hexagonal La2O3 (P-3m1), Si on La's site next to Sr on La's site, charge 0, C1 but nearly Cs symmetry | HSE06 at r2SCAN's lattice | mean distance from Si to 4 O neighbours (for the defect's Si): 1.653 Å
baddeleyite (zirconium oxide), (Y(Zr)–Si(Zr)) defect complex, q = -1, point group C1 | HSE06 at r2SCAN's lattice | mean distance from Si to 4 O neighbours (for the defect's Si): 1.651 Å
monoclinic gallia, (Si(Ga)–Al(Ga)) defect complex, charge +1, at a 6-fold site of Ga and a 4-fold site of Ga, Cs symmetry | r²SCAN | mean distance from Si to 4 O neighbours (for the defect's Si): 1.654 Å | mean distance from Al to 3 O neighbours (for the defect's Al): 1.879 Å | net spin moment: 0 μB